We ran TASK on interstitial H near the interface of SiO2 on Si(111) (3.4 Å into the amorphous SiO2 from interface 1, bonded to 1 O at charge +1, bonded to 1 Si at charge -1) (remark: one site in one model; includes a wider rearrangement of the stack; its rebonding leaves an atom further out short of a bond; the same calculation in HSE06 missed its lab check) and found that its transition level above valence band of Si (+1/-1) is 0.69 eV.